Simulation summary

Task: estimate the r2SCAN result for Pb2Fe2OS2F2 [I4/mmm].
Answer: average volume per atom 16.5 Å³/atom

Task: estimate the r2SCAN result for titanium molybdenum tungsten carbide (Ti$_{4}$MoWC$_{4}$) [Pm] (+0.75% (001) biaxial strain) (remark: without LO-TO splitting).
Answer: highest Γ-point phonon frequency 700 cm-1

Task: estimate the PBEsol result for barium aluminum gallium selenide (BaAlGaSe$_{4}$) [Ama2] (ε_[001] = -3%, uniaxial).
Answer: strain energy 5.532 meV atom⁻¹ and applied uniaxial stress (σ > 0 for tension) -2.084 GPa

Task: estimate the r2SCAN result for Ca$_{2}$La$_{4}$CoNi$_{3}$ intermetallic [Cm] (-1% (001) biaxial strain).
Answer: N(E) within ~0.2 eV of E$_{F}$ 0.797 states/eV per atom, strain energy 1.425 meV atom⁻¹ and half-trace of the in-plane stress tensor (compression negative) -0.800 GPa